Calculated properties

[r²SCAN] (100)-oriented Cu2HgSiSe2S2 surface (C2) (remark: may be polar): surface formation energy = 0.70 J m-2
[r2SCAN+rVV10] Cu2HgSiSe3S (Cm): κ_L along a at 300 K (BTE, r2SCAN) = 1.39 W/m-K, κ_ph(300 K) parallel to b from the Peierls–Boltzmann equation at the r²SCAN level = 1.37 W/m-K, κ_L along c at 300 K (r2SCAN-BTE) = 1.18 W/m-K, mean free path above which phonons carry half of the heat at 300 K (Boltzmann transport, r²SCAN) = 40.8 nm, isotopically pure average lattice thermal conductivity at 300 K (r2SCAN, BTE) = 1.25 W/m-K, τ_4ph⁻¹/τ_tot⁻¹ for heat-carrying modes (r2SCAN-BTE, T = 300 K) = 23.1 %